Within GGA-PBEsol, AlIr4Sc3 (space group P4/mmm, tetragonal) is found to have an incompressibility of 198 GPa.
Within r2SCAN meta-GGA, a (131) slab of Pd2Li2H3 (space group Cmmm, orthorhombic) is found to have a surface energy of 0.70 J m-2.
Within r2SCAN meta-GGA, Be2GeS4 (space group I-4, tetragonal) is found to have a density ρ of 2.97 g/cc and a crystal binding energy relative to isolated atoms of 4.15 eV atom⁻¹.
Within Boltzmann equation in PET-MAD, on a structure that the potential relaxed and DFT didn't, Mo3Y2O12 (space group C2/c, monoclinic) (temperature: 300) is found to have a MLIP-BTE ⟨κ_lat⟩ at 300 K of 1.31 W m⁻¹ K⁻¹, a phonon thermal conductivity in the direction of highest conductivity at 300 K from Boltzmann transport calculations with an ML potential of 1.38 W m⁻¹ K⁻¹, a LTC in the most thermally resistive direction at 300 K from the phonon Boltzmann equation with MLIP force constants of 1.21 W m⁻¹ K⁻¹, a ratio of largest to smallest principal lattice thermal conductivity at 300 K from the phonon Boltzmann equation with a machine-learnt potential of 1.14, an isotopically pure mean κ_L at 300 K (MLIP, BTE) of 1.31 W m⁻¹ K⁻¹ and a phonon ⟨Γ/ω⟩ at 300 K (MLIP, BTE) of 4.00 %.
IrRh3RuV (space group Amm2, orthorhombic) was studied in r2SCAN meta-GGA, where its average volume per atom equals 13.6 Å^3/atom.
Within r2SCAN+D4, CuTe2 (space group P-3m1) is found to have a net magnetic moment μ of 0.00 μ_B/atom.
Within r2SCAN meta-GGA, BeLi2BCN (space group P-6m2, hexagonal) is found to have an incompressibility of 140 GPa.
Within Boltzmann equation in r2SCAN+rVV10, with Mn's mass set to 130, CsMnBi (space group P4/nmm) (temperature: 300, mass of: Mn, mass: 130.0) is found to have a mean fractional linewidth ⟨Γ/ω⟩ at T = 300 K from the phonon BTE (r2SCAN, one element assigned a different mass) of 1.43 %, a relative coherence contribution to the lattice thermal conductivity at 300 K (BTE, r2SCAN, one element's mass changed) of 2.19 %, a four-phonon scattering fraction for heat-carrying modes at 300 K from the Boltzmann transport equation with r2SCAN and an altered atomic mass for one element of 11.0 % and a κ-weighted median phonon MFP at 300 K with mass substitution on one element (Boltzmann transport, r2SCAN meta-GGA) of 22.9 nm.
Within perturbation theory (r2SCAN), CdSiSb2 (space group I-42d) (temperature: 600, bands: hse06, carriers: electrons, doping: 19) is found to have a high-frequency dielectric constant used as input to AMSET of 14.8.
Within Meep, on r2SCAN with the gap of HSE06, Bi4WO8Te (space group Ima2) is found to have an extinction ratio of the wire grid at 248 nm of 46.0 dB and a WGP transmittance at 248 nm of 41 %.
CuBaBSe3 (space group P21, monoclinic) was studied in HSEsol, where its calculated smallest direct gap equals 2.96 eV, its bandgap calculated with spin–orbit coupling (SOC) equals 2.77 eV, its density ρ equals 5.00 g/cc and its E_hull (compound itself excluded from the hull) equals 41 meV per atom.
Within r2SCAN+rVV10, CdS (space group P4/nmm, tetragonal) is found to have a m*_DOS,e of 0.41 m_e, a hole DOS mass of 1.46 m_e, a smallest splitting between the lowest and next conduction bands near the conduction band minimum of 0.13 eV, an electron effective mass in the lightest direction of 0.25 m_e, a maximum directional electron effective mass of 1.11 m_e and an abs(E_c↑ − E_c↓) of 0.00 eV. Experiment gives CdS (P63mc) an electron mass of 0.2 m_e (0 K).